r2SCAN+rVV10 run on OH/H-terminated Si(100)-(2×1) (one of each per dimer, all OH on the same side of the dimer row), band of the antisymmetric Hf-Cl stretch of Cl bonded to Hf (one mode per cell) at the reacting site after the step O-H* + HfCl4 → O-HfCl3* + HCl, in-plane cell area of 1.2 nm² (remark: the product may have lower forms; less sure, as it couples to atoms that were held) finished: harmonic wavenumber = 370 cm-1, harmonic wavenumber with D in place of H = 368 cm-1